We ran HSE06 on the Ga_C defect in diamond (C) (charge +1, spin 1, about C3v symmetry, nucleus: C with 4 C at 1.49 to 1.56 Å, 1.49 Å from the atom with the most spin, mean of 3 alike) (remark: probably depends on the cell's size) and found that its isotropic ¹³C hyperfine coupling a is -5.18 MHz, its axial ¹³C hyperfine coupling b (A∥ = a + 2b) is 1.19 MHz, its net spin on the atom (in its Voronoi cell) is 0.009 electrons, its net s spin on the atom (in its PAW sphere) is -0.001 electrons and its net p spin on the atom (in its PAW sphere) is 0.005 electrons.